First-principles data

At the DFT-PBEsol level, Hf3Ir2Cu (P2/m) (remark: doubtful: it relaxed to a cell whose proportions differ from the given one's by over 8%) shows a density of states within about 0.4 eV of the Fermi level of 0.607 states/eV per atom.